Simulation summary

Y6Rh4Zn5Au in Amm2 was studied in PET-OMAD-S (machine-learned potential), where its volume equals 19.8 Å³ per atom.

Within HSEsol+SOC, the MgZrCo2 (110) surface in Fm-3m (slab thickness = 8.6 Å) is found to have a density of states within about 0.2 eV of the Fermi level of 0.385 states/eV per atom.

TiB in Pnma was studied in PBEsol+DMFT, where its largest lasting moment of a d shell in the paramagnet equals 0.094 μB and its largest instantaneous moment of a d shell equals 1.576 μB.

Within GGA-PBEsol, the neutral Ni vacancy (VNi) (site 5 of 7) in CoNi7Ge4 in Pm (24 atoms/cell) is found to have a density of states within about 0.4 eV of the Fermi level of 0.504 states/eV per atom.

Within HSE, a Si atom occupying an In lattice site (SiIn) (6-fold site) in Ni3AgIn2 in P-6m2 (1/12 substitution) is found to have a substitution energy of -0.23 eV.

Within r²SCAN, the neutral Fe vacancy (VFe) in Cr2FeRhN in P4/mmm (30 atoms/cell) is found to have a density of states within about 0.4 eV of the Fermi level of 0.895 states/eV per atom, a spin polarisation near the Fermi level of 7.45 %, a net spin moment of the cell of 43.97 μB and a largest spin moment on one atom of 3.052 μB.

Within r²SCAN, the neutral H vacancy (VH) in KHBr2 in P6_3/mmc (32-atom simulation cell, with respect to the elemental phases) is found to have a formation energy of 1.15 eV.

Sc3GeS2 in P-3m1 was studied in GGA-PBEsol, where its formation energy equals -1.62 eV per atom.